First-principles data

1. tetragonal MnK2Cl5 (P4/mmm, tetragonal): r2SCAN+U+rVV10 magnetic moment 0.00 μB/atom
2. orthorhombic Zn2Sr3Ge2 (Immm, orthorhombic): r2SCAN magnetic moment 0.00 μB/atom
3. tetragonal TaTlCs2S4 (I-42m, tetragonal): r2SCAN+rVV10 magnetic moment 0.00 μB/atom
4. TlAuS2 (C2/c): r2SCAN+rVV10 magnetic moment 0.00 μB/atom
5. orthorhombic YbCsI3 (Pnma, orthorhombic): r2SCAN+rVV10 magnetic moment 0.00 μB/atom
6. tetragonal Ce3B12N2 (I4/mmm, tetragonal): r2SCAN magnetic moment 0.16 μB/atom
7. Lu2Tl (P63/mmc): r2SCAN (remark: the magnetic order is undecided) magnetic moment 0.23 μB/atom
8. orthorhombic VTl2I4 (Pbam, orthorhombic): PBE magnetic moment 0.43 μB/atom